Computed values

When a neutral Ir-on-Pt antisite (next to 2 Ir and 10 Pt) in IrPt7 (Fm-3m) (32-atom cell) is calculated with HISS, the density of states within about 0.4 eV of the Fermi level is 1.060 states/eV per atom.
When NiCuAl3 intermetallic (P3m1, no. 156) is calculated with PBEsol, the density of states within about 0.4 eV of the Fermi level is 0.204 states/eV per atom.
We ran HSE06 on molybdenum incorporated on the yttrium sublattice (Mo_Y) (site 2 of 2) in YSi3 (yttrium silicide) (I4/mmm, no. 139) (6.25% Mo doping) and found that its density of states within about 0.4 eV of the Fermi level is 0.288 states/eV per atom.
When calcium incorporated on the niobium sublattice (Ca_Nb) in D022 niobium trialuminide (I4/mmm, no. 139) (1 of 9 replaced) is calculated with SCAN+rVV10, the density of states within about 0.4 eV of the Fermi level is 0.201 states/eV per atom.
When zinc incorporated on the nickel sublattice (Zn_Ni) (site 5 of 5) in PtNi12Sb3 (platinum nickel antimonide) (P4/mmm, no. 123) (8.33% Zn doping) is calculated with optB86b-vdW, the density of states within about 0.4 eV of the Fermi level is 1.085 states/eV per atom.
When a neutral nitrogen monovacancy (V_N) in CoScBN (P4/nmm, no. 129) (supercell size: 32 atoms) is calculated with r²SCAN, the density of states within about 0.4 eV of the Fermi level is 0.385 states/eV per atom.
We ran PBEsol+D3(BJ) on a neutral aluminum self-interstitial (Al_i) in BaAuAl6 intermetallic (P4/mmm, no. 123) (supercell size: 32 atoms) and found that its density of states within about 0.4 eV of the Fermi level is 0.285 states/eV per atom.
When Sc4PtIn3 (P4/mmm) is calculated with HSEsol, the density of states within about 0.4 eV of the Fermi level is 0.561 states/eV per atom.
When nitrogen incorporated on the selenium sublattice (N_Se) in Zr3Zn4Se (zirconium zinc selenide) (I4/mcm, no. 140) (1 of 4 replaced) is calculated with HSE06, the density of states within about 0.4 eV of the Fermi level is 0.386 states/eV per atom.
We ran SOGGA11 on magnesium incorporated on the indium sublattice (Mg_In) in Ti2InN (titanium indium nitride) (P63/mmc, no. 194) (1 of 8 replaced) and found that its density of states within about 0.4 eV of the Fermi level is 0.577 states/eV per atom.
We ran SOGGA on Zr3GaC2 (zirconium gallium carbide) (P63/mmc, no. 194) and found that its density of states within about 0.4 eV of the Fermi level is 0.297 states/eV per atom.
We ran HSE06 on sulfur incorporated on the boron sublattice (S_B) (site 2 of 2) in beta-molybdenum diboride (R-3m, no. 166) (1 of 16 replaced) and found that its density of states within about 0.4 eV of the Fermi level is 0.231 states/eV per atom.
When a neutral manganese-on-zirconium antisite (Mn_Zr) (13-fold site) in Zr3Mn2Au intermetallic (P4/mmm, no. 123) (supercell size: 24 atoms) is calculated with r²SCAN, the density of states within about 0.4 eV of the Fermi level is 0.873 states/eV per atom, the spin polarisation near the Fermi level is -24.29 %, the net spin moment of the cell is 21.52 μB and the largest spin moment on one atom is 3.981 μB.
When Sn substituting for Al in SrInAlGe2 (P3m1) (1 in 9) is calculated with r²SCAN, the density of states within about 0.4 eV of the Fermi level is 0.126 states/eV per atom.
When a neutral Si vacancy (9-fold site) in HfMoSi4 (P4/mmm) (24-atom cell) is calculated with LAK, the density of states within about 0.4 eV of the Fermi level is 0.329 states/eV per atom.
When aluminum incorporated on the zinc sublattice (Al_Zn) in Mg2ScZn intermetallic (P4mm, no. 99) (1 of 8 replaced) is calculated with HSE06, the density of states within about 0.4 eV of the Fermi level is 0.480 states/eV per atom.
When a neutral ytterbium-on-cadmium antisite (Yb_Cd) in YbCdGe (ytterbium cadmium germanide) (P31m, no. 157) (supercell size: 27 atoms) is calculated with OFR2 (remark: doubtful), the density of states within about 0.4 eV of the Fermi level is 0.115 states/eV per atom.
We ran PBEsol on iron incorporated on the ruthenium sublattice (Fe_Ru) (site 3 of 3) in Ru3Rh2Co5 intermetallic (P3m1, no. 156) (16.7% Fe doping) (remark: doubtful) and found that its density of states within about 0.4 eV of the Fermi level is 1.198 states/eV per atom, its spin polarisation near the Fermi level is -7.00 %, its net spin moment of the cell is 12.37 μB and its largest spin moment on one atom is 2.351 μB.
When indium incorporated on the zinc sublattice (In_Zn) (site 1 of 2) in CrZn6 intermetallic (I4/mmm, no. 139) (1 of 24 replaced) is calculated with r²SCAN, the density of states within about 0.4 eV of the Fermi level is 0.327 states/eV per atom, the spin polarisation near the Fermi level is -1.06 %, the net spin moment of the cell is 0.242 μB and the largest spin moment on one atom is 2.973 μB.
When Ca substituting for Mg in SrMg2Rh (Cmcm) (1 in 16) is calculated with r²SCAN, the density of states within about 0.4 eV of the Fermi level is 0.490 states/eV per atom.
When scandium incorporated on the titanium sublattice (Sc_Ti) (site 2 of 2) in InTi4C2P (P-6m2, no. 187) (1 of 16 replaced) is calculated with PBEsol, the density of states within about 0.4 eV of the Fermi level is 0.517 states/eV per atom.
When a neutral palladium-on-magnesium antisite (Pd_Mg) in MgPt4PdSb (magnesium platinum palladium antimonide) (P4/mmm, no. 123) (supercell size: 28 atoms) is calculated with PBEsol, the density of states within about 0.4 eV of the Fermi level is 0.557 states/eV per atom.
When Au3Pd9La6Si2Sb10 (P2, no. 3) (long dopant–dopant distance) is calculated with optB88-vdW, the density of states within about 0.4 eV of the Fermi level is 0.378 states/eV per atom.
We ran HSE06 on Li2ZrCoCu2Al3 (Amm2) and found that its density of states within about 0.4 eV of the Fermi level is 0.405 states/eV per atom.
When Pt5AgZn6 intermetallic (Cmmm, no. 65) is calculated with HSE06, the density of states within about 0.4 eV of the Fermi level is 0.187 states/eV per atom.
When sulfur incorporated on the nitrogen sublattice (S_N) in Sr6AuN (strontium gold nitride) (C2/m, no. 12) (1 of 4 replaced) is calculated with r²SCAN+D4+SOC, the density of states within about 0.4 eV of the Fermi level is 0.744 states/eV per atom.
When Ag7Cu2 intermetallic (R-3, no. 148) is calculated with HSE06 (remark: doubtful), the density of states within about 0.4 eV of the Fermi level is 0.195 states/eV per atom.
We ran PBEsol on Lu substituting for Y (3-fold site) in Y3InN2 (P63/mmc) (1 in 18) and found that its density of states within about 0.4 eV of the Fermi level is 0.417 states/eV per atom.
We ran LDA on a neutral yttrium-on-palladium antisite (Y_Pd) (site 3 of 4) in YTi2Pd9 intermetallic (P4/mmm, no. 123) (supercell size: 24 atoms) and found that its density of states within about 0.4 eV of the Fermi level is 0.474 states/eV per atom.
When a neutral silicon monovacancy (V_Si) (next to 4 Ge) in SnSi4CGe4 (I-4m2, no. 119) (supercell size: 50 atoms) is calculated with BLYP, the density of states within about 0.4 eV of the Fermi level is 0.141 states/eV per atom.
When rhenium incorporated on the tungsten sublattice (Re_W) in tungsten diarsenide (WAs2) (C2/m, no. 12) (1 of 12 replaced) is calculated with HSE06, the density of states within about 0.4 eV of the Fermi level is 0.233 states/eV per atom.
When Sr2Au4Ga3Al intermetallic (P-4m2, no. 115) is calculated with LDA (VWN), the density of states within about 0.4 eV of the Fermi level is 0.449 states/eV per atom.